DFT results

- a Wulff-shaped particle of cubic (Fm-3m) HfO2, bare, from bulk and surface energies alone: PBEsol on r2SCAN+rVV10 geometries (remark: the same calculation in r2SCAN+rVV10 missed its lab check; rests on films that keep their phase only while their symmetry is held; rough under about 2 nm) equivalent sphere diameter below which it is more stable than the monoclinic (P21/c) phase (at that phase's density) 1.9 nm